{"compound": "Si₂GeO₆", "space_group": "C222", "method": "SevenNet-0+D3(BJ) (machine-learned potential)", "heat of formation [eV per atom]": -2.44}
{"compound": "InAlP2", "space_group": "P-4m2", "method": "PET-MAD-S 1.6 (machine-learned potential)", "heat of formation [eV per atom]": -0.54}
{"compound": "Ag₃Co", "space_group": "Imm2", "method": "revTPSS", "remark": "doubtful: it includes the strain energy of another functional's geometry", "heat of formation [eV per atom]": 0.31}
{"compound": "CdInAlO4", "space_group": "Imma", "method": "vdW-DF", "remark": "doubtful: it includes the strain energy of another functional's geometry", "heat of formation [eV per atom]": -2.04}